When Rb2NaBi (P63/mmc) (on the lattice of K2NaBi) is calculated with DFT-r2SCAN, the shear modulus (Hill average) is 9.49 GPa, the Young's modulus (Hill average) is 24.37 GPa, the elastic constant C11 is 33.38 GPa, the elastic constant C12 is 11.88 GPa and the elastic constant C13 is 10.26 GPa.